[r2SCAN] TiSi2 (Fddd), F on Si's site, with a the shortest axis and c the longest (remark: not checked against measurements): E_f − E_f,min for F sites, Ti-rich limit bounded by zero native defect formation energy = 0.00 eV, E_f − E_f,min for F sites, Si-rich limit bounded by zero native defect formation energy = 1.84 eV, defect formation energy relative to the lowest-energy F site, with chemical potentials halfway between their extremes = 0.00 eV